formula & space group & method & result \\
\hline
tetragonal Zn2Ir4FeTi & P4/mmm & r2SCAN meta-GGA & main component Vzz of the EFG tensor at Ti -0.35 ×10²¹ V/m²; electric field gradient asymmetry η at the titanium nucleus 0.00; Ti quadrupolar coupling constant CQ (absolute value) 2.07 MHz; highest zero-field quadrupole resonance frequency of the Ti nuclei 0.444 MHz; main component Vzz of the EFG tensor at Fe 0.38 ×10²¹ V/m²; electric field gradient asymmetry η at the iron nucleus 0.00 \\
triclinic C24H30O18P6Tb2 & P-1 & r2SCAN+rVV10 & mean Bader charge on terbium atoms 2.34 e; mean Bader charge on hydrogen atoms 0.18 e; mean Bader charge on carbon atoms -0.20 e; mean Bader charge on phosphorus atoms 3.66 e; mean Bader charge on oxygen atoms -1.52 e \\
cubic CrRb2Br6 & Fm-3m & r2SCAN+U+rVV10 & net magnetization 0.00 μB/atom \\
orthorhombic AlLa4Ge3 & Pmm2 & r2SCAN meta-GGA & volume 27.6 A^3/atom \\
Sc2HfZrN4 & P2/m & r2SCAN meta-GGA & Sc 3d orbital occupancy per atom 1.5; occupied Sc 3d band center relative to the Fermi level -4.06 eV; Hf 5d orbital occupancy per atom 2.2; occupied Hf 5d band center relative to the Fermi level -4.76 eV; Zr 4d orbital occupancy per atom 2.3; occupied Zr 4d band center relative to the Fermi level -4.48 eV \\
TiNb2Rh & P4mm & r2SCAN meta-GGA & λ_dip (reflectance) 460 nm; reflectance R(λ_dip) 52 % \\
In2As & P-3m1 & r2SCAN+rVV10 & ρλ along the worst axis 20.3 ×10⁻¹⁶ Ω m² \\
tetragonal Zn4Pt5Mo & P4/mmm & r2SCAN meta-GGA & elastic stiffness constant C11 384 GPa; elastic stiffness constant C12 92.9 GPa; elastic stiffness constant C13 172 GPa; elastic stiffness constant C33 268 GPa; elastic stiffness constant C44 90.8 GPa; elastic stiffness constant C66 65.5 GPa \\